Calculated properties

sapphire (Al2O3), (C(O)–F(O)) defect complex, q = -3 by DFT (r2SCAN) (remark: such values missed their lab check) -> initial-state O 1s core-level binding energy shift relative to the pristine crystal for an atom 3.5 Å from the defect center -2.13 eV
dissociation of Ru(CH3CH(CH2)CH3)Cl3* into RuCl3* and CH3CH(CH2)CH3* on Al/Ru-terminated RuAl(110) by r2SCAN+rVV10//rev-vdW-DF2 (remark: this method puts whole depositions too far uphill; the slab's lower magnetic state isn't used) -> surface reaction energy ΔE, each adsorbate in its own cell 0.32 eV